DFT results

Task: estimate the LDA result for chalcopyrite AgInSe2 (I-42d).
Answer: enthalpy of formation -0.4 eV/atom
In experiments on it, the formation enthalpy is -241.8 kJ/mol.

Task: estimate the PBEsol result for HfZr2TiS8 (C222, orthorhombic).
Answer: enthalpy of formation -1.4 eV/atom

Q: What does r2SCAN give for magnesium phosphide (P-3m1, trigonal) (remark: doubtful: it includes the strain energy of another functional's geometry)?
A: The enthalpy of formation is -0.8 eV/atom.
When Mg3P2 (cubic, Ia-3) is measured, the formation enthalpy is -466 kJ/mol.

Task: estimate the r2SCAN result for V4ON3 (Pm-3m, cubic).
Answer: enthalpy of formation -1.3 eV/atom

Task: estimate the PBEsol result for TiTaN2 (P-3m1, trigonal) (remark: doubtful: it includes the strain energy of another functional's geometry).
Answer: enthalpy of formation -1.4 eV/atom

Q: What does PET-MAD-S 1.6 (machine-learned potential) give for GeSi3 (R3m)?
A: The enthalpy of formation is 0.0 eV/atom.

Q: What does r2SCAN give for Ba4Ti2PtO10 (Cmce, orthorhombic) (remark: doubtful: it includes the strain energy of another functional's geometry)?
A: The enthalpy of formation is -2.9 eV/atom.

Q: What does r2SCAN give for TiNb2MoSi8 (C222, orthorhombic)?
A: The enthalpy of formation is -0.5 eV/atom.

Task: estimate the PBEsol result for Si5Ge3Sn2 (R3m, rhombohedral).
Answer: enthalpy of formation 0.1 eV/atom

Task: estimate the r2SCAN+rVV10 result for Se3S5 (I4/mmm, tetragonal) (remark: doubtful: it includes the strain energy of another functional's geometry).
Answer: enthalpy of formation 0.4 eV/atom

Q: What does r2SCAN+D3(BJ) give for Sn2Si4C3Ge3 (Cm, monoclinic) (remark: doubtful: it includes the strain energy of another functional's geometry)?
A: The enthalpy of formation is 0.4 eV/atom.

Q: What does r2SCAN give for rock-salt InN (Fm-3m) (remark: doubtful: it includes the strain energy of another functional's geometry)?
A: The enthalpy of formation is 0.1 eV/atom.
In experiments on InN (P63mc), the formation enthalpy is -4.8 kcal/mol (298 K).